Calculated properties

Compound & Symmetry & Case & Theory & Remark & Result \\
\hline
Zn$_6$CdS$_7$ & #160 & Hg$_{\mathrm{Zn}}$ defect (site 2 of 6), 1 out of 18 & B1WC & - & calculated widest DOS gap near the Fermi level E$_F$ 2.522 eV; calculated gap between the highest occupied and lowest unoccupied levels 2.522 eV \\
ordered Mg$_{0.25}$Cd$_{0.75}$S & #215 & - & HSE06 & - & B$_0$ 59 GPa \\
Ca2MoN3 & P-1 & (001) surface, 11.8 Å film & vdW-DF-C09 & - & VBM depth below vacuum 4.14 eV \\
BaCo2Si2 & I4/mmm & (100) surface, 7.8 Å film & r2SCAN & - & WF 2.74 eV \\
Zr8Au & I4/mmm & (100) surface, 9.6 Å film & HISS & - & calculated band-gap energy 0.00 eV \\
GaNi$_8$Pt$_2$ & #12 & - & PBEsol & - & lowest optical-branch frequency at the BZ center (negative for an imaginary mode) 109.1 cm^-1 \\
PdSr$_3$P$_4$ & #71 & (0 1 0) surface plane, 13.6 Å thick layer & HSE06 & - & WF 3.36 eV \\
Ni$_2$As & #225 & (1 1 1) surface plane, 15.6 Å thick layer & BLYP & - & mean density of states in a window of roughly ±0.2 eV centred on E$_F$ 0.815 states/eV per atom \\
Mo$_2$TiZr$_3$N$_6$ & #2 & - & r2SCAN & - & mean density of states in a window of roughly ±0.4 eV centred on E$_F$ 0.392 states/eV per atom \\
Co$_4$MoNb & #164 & (10$\bar{1}$0) surface plane, 8.1 Å thick layer & HSEsol & - & mean density of states in a window of roughly ±0.2 eV centred on E$_F$ 0.345 states/eV per atom; spin polarization ratio near the Fermi energy 24.93 % \\
Al$_2$SiTe & #122 & (1 1 0) surface plane, 6.3 Å thick layer & HISS & - & electron affinity χ 4.91 eV \\
Al$_5$NbTi$_4$ & #8 & neutral V$_{\mathrm{Al}}$ defect (next to 5 Al and 7 Ti), 30-atom supercell, referenced to the pure elements & PET-MAD-S 1.6 (machine-learned potential) & - & ΔE$_f$ 2.67 eV \\
ordered In$_{0.5}$Al$_{0.5}$Se & #9 & - & PBEsol & - & unit-cell edge length a 9.690 Å; cell length b 8.685 Å; lattice constant c 6.434 Å; crystal density 4.827 g/cm^3; mean nearest-neighbour distance 2.538 Å; conventional-cell β 130.4 deg \\
HfTiO4 & Pnc2 & neutral Hf-on-Ti antisite, 24-atom cell, from the pure elements & PBEsol & - & ΔE$_f$ -1.06 eV \\
La$_5$Mg$_4$Sr & #123 & neutral Mg$_{\mathrm{La}}$ defect (13-fold site), 40-atom supercell, referenced to the pure elements & OFR2 & doubtful: it includes the strain energy of another functional's geometry & ΔE$_f$ 0.21 eV \\
ordered Cs$_{0.5}$Rb$_{0.5}$S & #44 & - & PBEsol & - & static dielectric constant κ 5.5 \\
RuMgO$_4$ & #14 & (0 0 1) surface plane, 7.5 Å thick layer & WC & - & mean density of states in a window of roughly ±0.2 eV centred on E$_F$ 0.844 states/eV per atom \\
AuSiAs & #1 & Sn$_{\mathrm{Si}}$ defect (site 2 of 2), 1 out of 12 & r2SCAN0 & - & calculated widest DOS gap near the Fermi level E$_F$ 1.536 eV; calculated gap between the highest occupied and lowest unoccupied levels 1.536 eV \\
Cu$_2$MgCaP$_2$ & #164 & - & PET-OMAD-S (machine-learned potential) & - & Hill shear modulus 51.22 GPa; Young's modulus E in the Hill approximation 127.5 GPa; elastic stiffness constant C$_{11}$ 208.8 GPa; elastic stiffness constant C$_{12}$ 65.60 GPa; elastic stiffness constant C$_{13}$ 37.21 GPa; elastic stiffness constant C$_{33}$ 104.3 GPa \\
Pt$_5$NiFe & #44 & - & EAM (force field) & - & transverse elastic wave velocity in the polycrystal 1.898 km/s; Debye temperature from elastic constants 266.5 K \\
LuY$_2$Fr$_3$S$_6$ & #12 & - & HSE06 & - & average volume per atom 29.5 Å³/atom \\
AgKF$_5$ & #12 & (1 0 0) surface plane, 4.2 Å thick layer & PBEsol & - & WF 8.53 eV \\
CaCsP & #129 & neutral P$_{\mathrm{i}}$ defect, 48-atom supercell, referenced to the pure elements & BEEF-vdW & doubtful: it includes the strain energy of another functional's geometry & ΔE$_f$ 0.69 eV \\
GaFe$_6$Mn & #187 & neutral Ga$_{\mathrm{Fe}}$ defect (site 2 of 2), 24-atom supercell, referenced to the pure elements & r2SCAN+rVV10 & doubtful: it includes the strain energy of another functional's geometry & ΔE$_f$ -0.56 eV \\
Ga$_2$NiPtSr & #129 & neutral Sr$_{\mathrm{i}}$ defect, 30-atom host supercell & r2SCAN & - & greatest distance moved by any host atom 2.339 Å \\
IrB & #129 & (1 0 0) surface plane, 4.3 Å thick layer & HISS & - & WF 5.26 eV \\
Ti5VN3 & Cmmm & S substituting for N (site 4 of 4), 1 in 12 & r2SCAN & - & mean density of states in a window of roughly ±0.4 eV centred on E$_F$ 0.549 states/eV per atom \\
MoGaO4 & I41md & (110) surface, 9.2 Å film & PBEsol & - & WF 5.22 eV \\
Nb5Ir4Zn & P4/mmm & neutral Ir vacancy (site 2 of 2), 40-atom cell, from the pure elements & r2SCAN & - & ΔE$_f$ 3.07 eV \\
Ni5Cu4 & I4/mmm & (001) surface, 5.2 Å film & PBEsol & - & mean nearest-neighbour distance 2.426 Å; slab thickness d between the centres of the outermost atoms 3.498 Å; shortest interatomic distance 2.399 Å \\
Y5Ir3 & P63/mcm & Lu substituting for Y (14-fold site), 1 in 20 & HSE06 & - & mean density of states in a window of roughly ±0.4 eV centred on E$_F$ 0.577 states/eV per atom \\
Pd$_2$Co & #12 & (1 0 0) surface plane, 4.8 Å thick layer & HSE06 & - & magnetic moment 0.98 μ_B/atom \\